r2SCAN meta-GGA run on Zr5TiN6 (space group P6_3/mcm), (11-21) face finished: specific surface energy = 2.18 J m⁻²
r²SCAN+rVV10 run on ZnIn2SnAs4 (space group I-42m), neutral Zn vacancy, Zn-rich finished: defect formation energy = 2.36 eV
r2SCAN meta-GGA run on PrAuGa2 (space group R-3m), (0001) face (remark: on (0001), nearest to Au and Pr) finished: r2SCAN energy of CH4 fragments coadsorbed on neighboring sites = 0.30 eV
r2SCAN meta-GGA run on InSn4Bi (space group C2/m) finished: shear modulus = 7 GPa, modulus of elasticity = 19 GPa
r²SCAN+rVV10 run on Sc2BiSe (space group R-3m) finished: bulk modulus K = 76 GPa
r²SCAN+rVV10 run on Rb4OI (space group P4/nmm) finished: ρ_calc = 3.00 g/cm³, energy above the convex hull of competing phases = 33 meV/atom, cohesive energy = 2.40 eV/atom, D(EF) = 0.23 per eV per atom
HSE06 hybrid DFT run on AgCuZnSnTe4 (space group I-4) finished: calculated Eg (direct) = 0.50 eV, calculated Eg (with SOC) = 0.26 eV, ρ_calc = 5.87 g/cm³, energy above the convex hull of competing phases = 5 meV/atom
r2SCAN meta-GGA run on Hf24PbSi15 (space group Imm2) finished: shear modulus = 100 GPa, modulus of elasticity = 244 GPa
PET-MAD run on V11Ge8 (space group Pnma), (100) face finished: machine learning force field (MLFF) energy of nondissociative H2S adsorption at MLFF-relaxed geometries = -1.15 eV
r2SCAN meta-GGA run on MgPd5Te (space group P4/mmm), (113) face finished: work function φ = 4.67 eV
r²SCAN+rVV10 run on Rb2Ca2Si3O9 (space group Pc) finished: magnetization M = 0.00 μB/atom
r2SCAN meta-GGA run on AlB2-type ZrB2 (space group P6/mmm), (0001) surface (remark: on the Zr side of (0001), next to Zr) finished: r2SCAN energy of H2 fragments coadsorbed on neighboring sites = -2.44 eV
r2SCAN meta-GGA run on In3AlN4 (space group Cm) finished: mean atomic volume = 14.2 Å3/atom
r2SCAN meta-GGA run on Ni3Si (space group Pm-3m) finished: average formation energy E_f for a vacancy set = 1.61 eV
r2SCAN meta-GGA run on Ba4In6O13 (space group Iba2), (100) face finished: specific surface energy = 0.92 J m⁻²
r2SCAN meta-GGA run on CaPt2In3 (space group C2/m) finished: magnetization M = 0.00 μB/atom
r2SCAN meta-GGA run on NiCo2S4 (space group Fd-3m) finished: mean atomic volume = 14.4 Å3/atom
RPBE run on LiSn3Te4 (space group I4/mmm), (001) face finished: N adsorption energy (RPBE) = 2.09 eV
r²SCAN+U run on CeMoO4 (space group C2/c) finished: shear modulus = 70 GPa, modulus of elasticity = 184 GPa
r²SCAN+rVV10 run on orthorhombic YInO3, (121) face finished: specific surface energy = 1.49 J m⁻²
r2SCAN meta-GGA run on Pd3Cu3Ga2 (space group Pmmm), (111) surface finished: work function φ = 4.54 eV
r2SCAN meta-GGA run on AcTiGe3 (space group P63/mmc), (11-20) surface finished: work function φ = 4.03 eV
HSE06 hybrid DFT run on calcite-type VBO3 finished: ΔHf = -2.68 eV/atom
r2SCAN meta-GGA run on ZrZn2Sn (space group P4/mmm), (221) surface finished: work function φ = 4.12 eV